crystal & space group & system & measured & theory & result \\
\hline
Ta3Pd7Au2 & I4/mmm & - & - & DFT-r2SCAN & density 14.93 g/cm³; energy above competing phases 22 meV/atom; cohesive energy 5.34 eV/atom; states at Fermi level 0.42 per eV per atom \\
TbTh2Si2 & P4/mbm & - & - & DFT-r2SCAN & density 8.93 g/cm³; energy above competing phases -1 meV/atom; states at Fermi level 0.69 per eV per atom \\
Ba2H3I & P-3m1 & - & - & DFT-r2SCAN & density 4.71 g/cm³; energy above competing phases -13 meV/atom; cohesive energy 3.11 eV/atom \\
ZrTa2C3 & Immm & - & - & DFT-r2SCAN & density 11.60 g/cm³; energy above competing phases 11 meV/atom; cohesive energy 8.22 eV/atom; states at Fermi level 0.27 per eV per atom \\
Eu2AgGa7 & P-4m2 & - & - & DFT-r2SCAN & density 7.41 g/cm³; energy above competing phases -2 meV/atom; cohesive energy 3.20 eV/atom; states at Fermi level 0.33 per eV per atom \\
Tb4Mg3Co2 & P2/m & - & - & DFT-r2SCAN & density 6.32 g/cm³; energy above competing phases 3 meV/atom; states at Fermi level 0.68 per eV per atom \\
KNaCdO2 & C2/c & - & - & DFT-r2SCAN & density 4.00 g/cm³; energy above competing phases 1 meV/atom; cohesive energy 3.06 eV/atom \\
B2 CaCd & - & - & - & r²SCAN+rVV10 & density 4.64 g/cm³; energy above competing phases -40 meV/atom; cohesive energy 2.14 eV/atom; states at Fermi level 0.58 per eV per atom \\
ZrSi2O6 & C2/c & - & - & DFT-r2SCAN & density 3.50 g/cm³; energy above competing phases 58 meV/atom; cohesive energy 6.79 eV/atom \\
NiAu7 & Fm-3m & - & - & DFT-r2SCAN & density 17.83 g/cm³; energy above competing phases 77 meV/atom; cohesive energy 3.47 eV/atom; states at Fermi level 0.33 per eV per atom \\
K6MgTe4 & P63mc & - & - & r²SCAN+rVV10 & density 2.95 g/cm³; energy above competing phases -27 meV/atom; cohesive energy 2.82 eV/atom \\
CaZn3Pt4O12 & Im-3 & - & - & DFT-r2SCAN & density 9.27 g/cm³; energy above competing phases 120 meV/atom; cohesive energy 4.29 eV/atom \\
half-Heusler LiMgSb & - & - & - & DFT-r2SCAN & density 3.48 g/cm³; energy above competing phases -85 meV/atom; cohesive energy 2.65 eV/atom \\
MnFe2Ge3 & Cmmm & - & - & DFT-r2SCAN & density 7.23 g/cm³; energy above competing phases 54 meV/atom; cohesive energy 4.07 eV/atom; states at Fermi level 0.43 per eV per atom \\
LiRh2Bi & Fm-3m & - & - & r²SCAN+rVV10 & density 11.39 g/cm³; energy above competing phases 9 meV/atom; cohesive energy 4.24 eV/atom; states at Fermi level 0.50 per eV per atom \\
scheelite LiYF4 & - & - & density 3.99 g/cm³ (scheelite, 300 K) & DFT-r2SCAN & density 4.00 g/cm³; energy above competing phases -10 meV/atom; cohesive energy 5.59 eV/atom \\
V3Mn4Al & Pmmm & non-spin-polarized & - & DFT-r2SCAN & density 7.09 g/cm³; cohesive energy 3.92 eV/atom; states at Fermi level 0.986 per eV per atom \\
BiGaSe3 & P21/m & - & - & r²SCAN+rVV10 & density 6.08 g/cm³; cohesive energy 3.24 eV/atom \\
wolframite-type MgWO4 & P2/c & - & density 6.89 g/cm³ & r²SCAN+rVV10 & density 6.96 g/cm³; energy above competing phases -110 meV/atom; cohesive energy 6.30 eV/atom \\
MnFeAl & P4/nmm & - & - & DFT-r2SCAN & density 5.70 g/cm³; energy above competing phases 45 meV/atom; cohesive energy 4.02 eV/atom; states at Fermi level 0.51 per eV per atom \\
LuIn & P4/mmm & - & - & DFT-r2SCAN & density 9.81 g/cm³; energy above competing phases -23 meV/atom; cohesive energy 3.87 eV/atom; states at Fermi level 0.44 per eV per atom \\
MnCo3Ga2 & Cmmm & - & - & DFT-r2SCAN & density 8.73 g/cm³; energy above competing phases 14 meV/atom; cohesive energy 4.05 eV/atom; states at Fermi level 0.44 per eV per atom \\
CaSc2O & R-3m & - & - & DFT-r2SCAN & density 3.01 g/cm³; energy above competing phases 223 meV/atom; cohesive energy 4.64 eV/atom; states at Fermi level 0.36 per eV per atom \\
SmEuIr4 & F-43m & - & - & DFT-r2SCAN & density 16.18 g/cm³; energy above competing phases 4 meV/atom; states at Fermi level 1.27 per eV per atom \\